First-principles data

Within B1WC, hexagonal-diamond Ge (P63/mmc) (+4.5% shear strain between [0001] and [11-20]) (remark: doubtful: the run may have ended in a false, metastable or unconverged electronic or spin state) is found to have a computed band gap of 0.17 eV.

Nb2Ni (Fmmm, orthorhombic) was studied in PBEsol, where its bulk modulus equals 199 GPa.

Within PBEsol, MoCu2 (P6/mmm, hexagonal) is found to have a density of states within about 0.2 eV of the Fermi level of 0.859 states/eV per atom, a mean Fermi velocity of 2.933 10⁵ m/s, a shear modulus (Hill average) of 91.37 GPa, a Young's modulus (Hill average) of 239.7 GPa, an elastic constant C11 of 344.6 GPa and an elastic constant C12 of 142.9 GPa.

ScPt2Sn (P4/mmm, tetragonal) was studied in HSE06, where its energy of formation equals -0.98 eV/atom.